crystal	space group	theory	calculated minimum direct band gap [eV]
In2ZrBr6	P-3m1	HSE06	3.243
InBAl6N8	P3m1	GW (G₀W₀@r²SCAN)	2.512